Computed values

AlCu (11-20) (#166), film 8.3 angstroms in thickness
functional: LDA
remark: doubtful: it includes the strain energy of another functional's geometry
surface energy: 1.60 J m-2

NiCuAl2 (110) (#123), film 6.2 angstroms in thickness
functional: PET-OMat-S (machine-learned potential)
surface energy: 1.26 J m-2

face-centered cubic Cd (111), film 22.7 angstroms in thickness
functional: PET-OMat-S (machine-learned potential)
surface energy: 0.32 J m-2
expt.: Cd (phase not stated): mean surface energy = 0.67 J/m² (573 K)

HfTa2O6 (10-10) (#164), film 6.3 angstroms in thickness
functional: RPBE
remark: doubtful: it includes the strain energy of another functional's geometry
surface energy: 0.45 J m-2

monoclinic CoGe (C2/m), (100) surface, 5.6 Å film
functional: LDA
surface energy: 2.19 J m-2

TaW2Mo (C2/c), (001) surface, 4.5 Å film
functional: WC
remark: doubtful: it includes the strain energy of another functional's geometry
surface energy: 3.34 J m-2

Ga4AlP5 (100) (#82), film 13.1 angstroms in thickness
functional: PET-OMAD-S (machine-learned potential)
surface energy: 1.25 J m-2

Nb2CN (11-20) (#156), film 6.6 angstroms in thickness
functional: PET-MAD-S 1.6 (machine-learned potential)
surface energy: 1.81 J m-2